Simulation summary

Formula & Symmetry & Case & Theory & Ionization potential (IP) [eV] \\
\hline
HfSiO4 & Cmmm & (010) surface, 16.4 Å film & GGA-PBE & 7.00 \\